First-principles data

an O vacancy with added 2 F near the interface of amorphous HfO2 on amorphous SiO2, 2.7 Å into the amorphous HfO2 from interface 1
functional: HISS
remark: one site in one model; a metastable level in HSE06; the glass itself may hold the carrier; includes a wider rearrangement of the stack; the same calculation in HSE06 missed its lab check
(+1/0) charge transition level above the a-HfO₂ VBM: 0.27 eV